Formula & Symmetry & Case & Functional & Remark & Result \\
\hline
LaScOS2 & P4/nmm & - & r2SCAN meta-GGA & - & calculated band gap 0.5 eV \\
K2FeSe2O6 & R-3m & - & r2SCAN meta-GGA & - & largest spin moment on one atom 3.589 μB \\
Li3VO4 (trilithium vanadate) & I-42m & - & WC & doubtful & mean electron effective mass 4.42 electron masses \\
Ga2Al4P3Sb3 & P-4m2 & P-4m2 site ordering, fraction of unlike pairs = 22% & AM05 & - & formation energy -0.2 eV per atom \\